Computed values

At the HSE level, La2MgO4 in P42/ncm shows a calculated min. direct gap of 4.63 eV.

At the r²SCAN level, Sr3BeSiP4 in C2 shows a magnetization M of 0.0 μB/atom.

According to r²SCAN, MgMo2O7 in P42/m has a formation energy of -2.2 eV per atom.

At the r²SCAN level, CuRhF6 in R-3 shows a calculated E_g of 0.3 eV.

At the HSE level, Tl2HfSe3 in P21/m shows a calculated E_g of 1.0 eV.

According to GGA-PBE, Ba2BiScO6 in C2/m has a V/N of 15 Å3/atom.

According to r²SCAN, WO2Cl in C2/m has a formation energy of -1.8 eV per atom.

At the GGA-PBE level, ZrCo3 in P-4m2 shows a formation energy of -0.2 eV per atom.

At the r²SCAN level, MgNi2WN4 in I4/mmm shows a formation energy of -0.3 eV per atom.

According to r²SCAN, CrIrPt2 in P4/mmm has a magnetization M of 0.6 μB/atom.

At the r²SCANh level, La3Ti2N5I2 in P4mm shows a V/N of 20 Å3/atom.

When Ba(OH)2(H2O) (phase not stated) is measured, the density is 3.743 g/cm³ (powder, relative density). According to r²SCAN+rVV10, Ba(OH)2·H2O in Pmc21 has a crystallographic density D_x of 3.79 g/cm^3, an energy above the convex hull of competing phases of -3 meV/atom and an E_coh of 4.17 eV per atom.